Computed values

* Ca-Sc-Au compound CaScAu<sub>4</sub>, (110) film, thickness ≈ 10 Å: vdW-DF work function 3.40 eV
* In<sub>6</sub>PSb<sub>5</sub> [C2/m, no. 12], (1 0 0) surface plane, 12.9-Å-thick slab: HSE (remark: doubtful: this k-mesh is coarse for a metal) work function 4.56 eV
* YZr4N4 [I4/m], (001) surface, 9.1 Å film: HISS work function 2.25 eV
* palladium silicide Pd<sub>2</sub>Si [Fm-3m, no. 225], (1 1 1) surface plane, 13.1-Å-thick slab: DFT-LDA work function 4.81 eV [expt.: Pd2Si (P-62m): work function 5.1 eV (approximate mid-value of reported values)]
* Ba-Sn-Bi compound BaSnBi<sub>2</sub>, (001) film, thickness ≈ 9 Å, indices referred to the ordered cell, As substituted for the outermost Bi: PBEsol+D3(BJ) (remark: doubtful: the cells may differ in a second way, such as a distortion that only some of them made, so their differences needn't come from the stated change) work function 3.79 eV
* La<sub>5</sub>PSe<sub>4</sub> [I4/mmm, no. 139], (1 0 0) surface plane, 8.5-Å-thick slab: r2SCAN+rVV10 work function 2.42 eV
* V-Ga-Al compound V<sub>5</sub>GaAl<sub>2</sub> [I4/mmm, no. 139], (1 0 0) surface plane, 5.5-Å-thick slab: BEEF-vdW work function 4.63 eV
* yttrium nickel germanide Y<sub>2</sub>NiGe [P2<sub>1</sub>/m, no. 11], (0 1 0) surface plane, 8.2-Å-thick slab: r2SCAN+rVV10 work function 3.32 eV
* ordered YTe<sub>0.5</sub>S<sub>0.5</sub> [R3m, no. 160], (11-20) surface plane, 7.9-Å-thick slab: WC work function 3.26 eV
* Y-Ir compound Y<sub>3</sub>Ir [Pnma, no. 62], (1 0 0) surface plane, 3.6-Å-thick slab: r²SCAN work function 2.90 eV
* yttrium aluminum silicide YAlSi, (110) film, thickness ≈ 7 Å, indices referred to the ordered cell: SOGGA work function 3.93 eV
* Ru-Rh compound RuRh, (10-11) film, ~9 Å thick ({20-21} of the parent hexagonal lattice), outermost Rh replaced by Pt: HSE work function 5.04 eV